1. InSbSeTe2 in R3m: DFT (LDA) formation enthalpy -0.24 eV atom⁻¹
2. fluorite CdF2 in Fm-3m, neutral Cu interstitial, 24-atom cell: DFT-PBE calculated widest band gap in the vicinity of the Fermi level 0.238 eV, calculated E_gap (HOMO-LUMO) 0.000 eV [expt.: undoped CdF2 (Fm-3m): band gap 8.0 eV (approximate value)]
3. ZrTiO4 (zirconium titanate) in I4_1/a, (001) surface, 10.4 Å film: DFT-PBE valence band maximum below the vacuum level 7.34 eV
4. MgZnO2 (magnesium zinc oxide) in P3m1, neutral point defect Vac_O (next to 3 Mg and 1 Zn), 32-atom cell: DFT-PBEsol calculated widest band gap in the vicinity of the Fermi level 1.242 eV, calculated E_gap (HOMO-LUMO) 1.242 eV [expt.: Mg0.5Zn0.5O (alloy): band gap 4.5 eV (film)]
5. CdHg2Te3 (cadmium mercury telluride) in Imm2: DFT-PBEsol formation enthalpy -0.22 eV atom⁻¹
6. SnGe2 (tin germanide) in P-3m1, (10-11) surface, 6.9 Å film, hydrogen-capped: PBEsol+D3(BJ) electron affinity (EA) 4.21 eV
7. Hf2ZrTiO8 in Pm, neutral Hf vacancy (site 1 of 2), 24-atom cell: DFT-PBEsol total spin magnetic moment of the cell 3.998 Bohr magnetons, highest spin moment of any atom 0.648 Bohr magnetons
8. SnGe (tin germanide) in P6_3mc, (10-10) surface, 3.7 Å film, hydrogen-capped: DFT-PBEsol E_surf with the bulk solid and H2 molecules as reference states 0.332 J/m2
9. In3Al2GaN6 in Cm: PBEsol+D3 cell volume per atom 13.0 Å³ per atom
10. C2GeSi7 in Cm: DFT-PBE cell volume per atom 16.1 Å³ per atom
11. LiMgH3 (lithium magnesium hydride) in R3c, neutral point defect Vac_Mg, 70-atom cell: DFT-HSE06 calculated widest band gap in the vicinity of the Fermi level 4.277 eV, calculated E_gap (HOMO-LUMO) 0.202 eV, total spin magnetic moment of the cell 2 Bohr magnetons, highest spin moment of any atom 0.162 Bohr magnetons
12. La2O8SbTa in Cm: DFT-PBEsol Ta–neighbour distance averaged over the 6 closest atoms 1.984 Å, Sb–neighbour distance averaged over the 6 closest atoms 1.986 Å
13. CaI2 in Pnnm, (001) surface, 11.4 Å film: DFT-PBE electron affinity (EA) 2.50 eV
14. HfS2Se2Ti in P2/m: DFT-r2SCAN density of states N(E) averaged over approximately EF ± 0.2 eV 0.075 states/eV per atom
15. Ga4SnO8 in C2/m, Cl substituting for O (next to 1 Ga and 2 Sn), 12.5% Cl: DFT-PBEsol lattice parameter along the a axis 12.46 Å, lattice parameter b 3.115 Å, lattice constant c 10.48 Å, ⟨dNN⟩ (dopant site, 3-fold coordination) 2.743 Å, per-atom volume change ΔV/V0 7.434 %
16. TaNb intermetallic in Pm-3m: DFT-PBE density of states N(E) averaged over approximately EF ± 0.4 eV 1.376 states/eV per atom, G_VRH 49.81 GPa, isotropic Young's modulus in the Voigt–Reuss–Hill (VRH) scheme 137.1 GPa, enthalpy of mixing ΔH_mix with respect to pure Im-3m niobium and Im-3m tantalum -1.228 meV per atom, Voigt-Reuss-Hill Poisson ratio ν_VRH 0.376, polycrystalline longitudinal sound velocity 4.474 km/s
17. AlGaInO6Sc in Cm: MACE-MPA-0 (machine-learned potential) G_VRH 25.96 GPa, isotropic Young's modulus in the Voigt–Reuss–Hill (VRH) scheme 72.90 GPa, frequency of the highest optical mode at Γ in the computed cell 707.8 1/cm, Voigt-Reuss-Hill Poisson ratio ν_VRH 0.404, polycrystalline longitudinal sound velocity 5.745 km/s, isotropic aggregate VS 2.306 km/s
18. phenacite-type trigermanium tetranitride, point defect Si_Ge, 1 in 12: HSE06@PBE calculated E_gap (HOMO-LUMO) 3.844 eV
19. HfTiTa2Si8 (hafnium titanium tantalum silicide) in Cm: LAK density of states N(E) averaged over approximately EF ± 0.4 eV 0.366 states/eV per atom
20. AlSb in F-43m, neutral Al-on-Sb antisite, 32-atom cell: DFT-PBEsol average nearest-neighbor outward relaxation at the defect site -0.099 Å, largest displacement magnitude among host-lattice atoms 0.099 Å
21. B2 CoFe in Pm-3m, Pd substituting for Co, 25% Pd: DFT-PBE (remark: doubtful) density of states N(E) averaged over approximately EF ± 0.4 eV 0.924 states/eV per atom, spin polarisation in the vicinity of the Fermi level -67.92 %
22. TiW2NbO8 in Pmmm: DFT-PBEsol density of states N(E) averaged over approximately EF ± 0.4 eV 0.482 states/eV per atom
23. fcc cobalt metal, neutral point defect C_i, 27-atom cell, from the pure elements: DFT-r2SCAN ΔEf 1.66 eV
24. cubic ruthenium ditelluride(001), 9.6 Å film: DFT-PBEsol average distance from each atom to its closest neighbor 2.574 Å, z_max − z_min of the slab's atomic positions 7.968 Å, minimum interatomic distance 2.525 Å